| crystal | space group | theory | remark | mixing energy relative to Pt₃O₄ and Pt₃S₄ in the Pm3̄n structure [meV/atom] |
|---|---|---|---|---|
| Pt3S2O2 | P4232 | r²SCAN-L | doubtful: it includes the strain energy of another functional's geometry | 221.7 |